Calculated properties

compound, symmetry, system, theory, remark, result
rhombohedral Co4NiCu2, R-3m, -, mTASK, -, electronic density of states near the Fermi level (within about 0.2 eV) 0.610 states/eV per atom; spin polarization near the Fermi level -61.18 %; maximum site-projected spin moment 1.915 μ_B
FeSi-type CoSi, -, -, HSE, -, computed energy band gap 0.00 eV
TaAg2, P6/mmm, -, r2SCAN+D3(BJ)+SOC, -, electronic density of states near the Fermi level (within about 0.4 eV) 0.332 states/eV per atom
Fe3Ni8, C2/m, -, GGA-PBEsol, -, magnetic moment per atom 1.17 Bohr magnetons per atom
Zr2TiGa2, C2/m, "Ta substituting for Ti, 1 in 7", r²SCAN, -, electronic density of states near the Fermi level (within about 0.4 eV) 0.863 states/eV per atom
CsRbPdSe2, Imm2, -, rev-vdW-DF2, -, computed energy band gap 0.79 eV
BaAuZnGa2, I-4m2, "(100) surface, 6.9 Å film", N12, -, electronic density of states near the Fermi level (within about 0.2 eV) 0.628 states/eV per atom
orthorhombic Mo5B2P, Fmmm, -, HSE, -, electronic density of states near the Fermi level (within about 0.4 eV) 0.502 states/eV per atom
monoclinic Mg2Au3Ag4, C2/m, "(100) surface, 8.7 Å film", DFT-LDA, -, work function φ 4.33 eV
Y3RhPd2Sn3, P-62m, "(10-10) surface, 13.0 Å film", DFT-LDA, doubtful: it includes the strain energy of another functional's geometry, surface energy γ 1.61 J m⁻²
rhombohedral IrRh2CoAl4, R-3m, "(11-20) surface, 10.4 Å film", GGA-PBEsol, -, work function φ 5.05 eV
C11b Ti2Pd, -, "substitutional Y impurity at the Pd site (YPd), 1 in 9", PET-OMat-S (machine-learned potential), -, energy of substitution 2.83 eV
trigonal Zr2N, P-3m1, "(10-10) surface, 8.5 Å film", WC, doubtful: it includes the strain energy of another functional's geometry, surface energy γ 2.43 J m⁻²
rhombohedral YScCS, R3m, "(11-20) surface, 3.6 Å film", r²SCAN, -, surface energy γ 1.30 J m⁻²
monoclinic TbHO2, P21/m, "(010) surface, 7.3 Å film", HSE, -, VBM depth below vacuum 4.68 eV
orthorhombic La3ScO6, Amm2, -, DFT-LDA, -, "computed direct gap Eg,dir 3.680 eV"